Relaxed structures from a DFT study of the gas-phase protolysis InCl3 + HBr → InBrCl2 + HCl

They can include metastable forms and fragments. Learned potentials proposed many of the starting structures.

The products' complex (1 Br, 3 Cl, 1 H and 1 In atoms, singlet), relaxed in ωB97X-D3(BJ):
6
pbc="F F F"
In -0.521 0.562 -0.352
Cl -1.599 -0.55 -2.048
Cl 0.732 2.419 -0.858
Cl 1.542 -1.227 0.054
Br -1.244 0.196 1.953
H 1.09 -1.401 1.25

The reactants' complex (1 Br, 3 Cl, 1 H and 1 In atoms, singlet), relaxed in ωB97X-D3(BJ):
6
pbc="F F F"
In -0.027 0.745 -0.412
Cl -1.399 0.455 -2.232
Cl -0.537 2.361 1.14
Cl 2.152 -0.026 -0.53
Br -0.772 -1.55 1.077
H 0.583 -1.985 0.957
